CdI₆K₂Sn in R3, rhombohedral, +2% biaxial strain in the (0001) plane, other dimensions held by GLLB-SC → hole effective mass (harmonic mean over directions) 0.966 m0
C6Br3I3 in C2/c by rev-vdW-DF2 → hole effective mass (harmonic mean over directions) 1.074 m0
Bi₆S₂Te₇ in C2/m, monoclinic by r2SCAN+D3(BJ) → hole effective mass (harmonic mean over directions) 0.269 m0
RbAlP in C2/m, +0.8% uniaxial strain along [010] by GLLB-SC → hole effective mass (harmonic mean over directions) 0.572 m0
C₅H₁₂S₄ in I4̄, tetragonal by r2SCAN+rVV10 (remark: doubtful) → hole effective mass (harmonic mean over directions) 3.230 m0
anti-Ruddlesden–Popper Bi₂Ca₄O, +2.4% shear strain between [001] and [100] by HLE16 → hole effective mass (harmonic mean over directions) 0.256 m0
Cl₄H₂Sn₂ in P2₁/c, monoclinic by LAK → hole effective mass (harmonic mean over directions) 2.154 m0
MgPbS₂ in Pmmn, orthorhombic by PBEsol → hole effective mass (harmonic mean over directions) 0.390 m0
Br₃CF₃Ge in C2/m, monoclinic, at 4 GPa by r2SCAN+rVV10 (remark: doubtful) → hole effective mass (harmonic mean over directions) 2.028 m0
C₈H₁₀N₁₄O₄ in P1̄, triclinic, -1% biaxial strain in the (001) plane by r2SCAN+D4 → hole effective mass (harmonic mean over directions) 1.750 m0
AlCuHgTe₃ in Cm, monoclinic by r²SCAN → hole effective mass (harmonic mean over directions) 0.190 m0, G_Hill 21.44 GPa, VRH Young's modulus 56.18 GPa, VRH Poisson's ratio 0.310, polycrystalline longitudinal elastic wave velocity vl 3.533 km/s
COS in R3m, rhombohedral, at 4.5 GPa by r2SCAN+D3(BJ) → hole effective mass (harmonic mean over directions) 2.443 m0
C2N2O6S2 in C2/c, at 4.5 GPa by rVV10 (remark: doubtful: the cell isn't fully relaxed) → hole effective mass (harmonic mean over directions) 5.183 m0
Ag₂CdCs₂MgS₄ in C222, orthorhombic by WC (remark: doubtful) → hole effective mass (harmonic mean over directions) 1.003 m0
AlN₃ScY in Imm2, orthorhombic by r2SCAN+rVV10 → hole effective mass (harmonic mean over directions) 0.402 m0
BaS₄SrZr in P2₁/m, monoclinic by r²SCAN → hole effective mass (harmonic mean over directions) 1.418 m0